First-principles data

We ran TASK on an In-site vacancy near the interface of HfO2 atop In-terminated InAs(001) (6.7 Å into the InAs from interface 2, the lower cation-terminated (001) face of InAs against HfO2, at a site bonded to 4 As) (remark: one site in one model; the defect moves or rebonds away from this site; the same calculation in HSE06 missed its lab check) and found that its +1/-3 CTL relative to the InAs VBM is 0.47 eV.